Simulation summary

Q: What does PBEsol+U+SOC give for GdAgOTe (space group P4/nmm)?
A: The magnetization M is 1.74 Bohr magnetons per atom.

Q: What does DFT (PBEsol) give for AlB2Mn2 MAB phase (+2.4% biaxial strain parallel to (100), zero out-of-plane strain)?
A: The magnetization M is 0.19 Bohr magnetons per atom.

Task: estimate the PBEsol+U result for rhombohedral AlCr2O6Y (space group R3, #146) (R3-type order, 12% pairs of dissimilar atoms) (remark: not the ground state).
Answer: magnetization M 0.60 Bohr magnetons per atom

Q: What does r²SCAN+rVV10 give for Sn3VSe3Te5 (space group P3m1) (on the lattice of Mo3VSe3Te5)?
A: The magnetization M is 0.08 Bohr magnetons per atom.

Task: estimate the vdW-DF2 result for YMn2Co2 (space group I4/mmm) (+1% biaxial strain in the (110) plane) (remark: doubtful).
Answer: magnetization M 0.00 Bohr magnetons per atom

Q: What does DFT (r2SCAN) give for hexagonal Rh2RuSn3U3 (space group P-6, #174) (+1% equibiaxial strain in (0001)) (remark: doubtful)?
A: The magnetization M is 0.70 Bohr magnetons per atom.

Q: What does DFT (PBEsol) give for rhombohedral CuIn4MnSe8 (space group R3m, #160)?
A: The magnetization M is 0.28 Bohr magnetons per atom.

Task: estimate the DFT (PBEsol) result for tetragonal MnPt9Y2 (space group I4/mmm, #139) (lattice fixed to that of Sc2MnPt9).
Answer: magnetization M 0.34 Bohr magnetons per atom

Q: What does rVV10 give for hexagonal CrPPd (space group P-62m, #189) (moments aligned in the same direction)?
A: The magnetization M is 1.03 Bohr magnetons per atom.

Task: estimate the hybrid DFT (HSE06) result for monoclinic Cl6Mg2Mn (space group C2/m, #12) (AFM stacking of FM (110) layers).
Answer: magnetization M 0.00 Bohr magnetons per atom

Q: What does DFT (r2SCAN) give for Y2Ru2O7 (space group Fd-3m) (-2% biaxial strain in the (001) plane)?
A: The magnetization M is 0.36 Bohr magnetons per atom.

Q: What does r²SCAN+rVV10 give for triclinic Cl12ReTe2 (space group P-1, #2) (uniaxially strained by +2.4% along [001], zero transverse strain)?
A: The magnetization M is 0.20 Bohr magnetons per atom.

Task: estimate the hybrid DFT (HSE06) result for Sr2Mn2OSe2F2 (space group I4/mmm) (spins alternating (101) planes).
Answer: magnetization M 0.00 Bohr magnetons per atom

Task: estimate the DFT (r2SCAN) result for trigonal CrCsO6S (space group P312, #149) (moments aligned in the same direction).
Answer: magnetization M 0.11 Bohr magnetons per atom

Task: estimate the DFT (PBEsol) result for rhombohedral MgO4V2 (space group R3m, #160) (remark: not the ground state).
Answer: magnetization M 0.41 Bohr magnetons per atom

Task: estimate the PBEsol+SOC result for cubic GdSn (space group Pm-3m, #221) (lattice fixed to that of LaSn).
Answer: magnetization M 3.53 Bohr magnetons per atom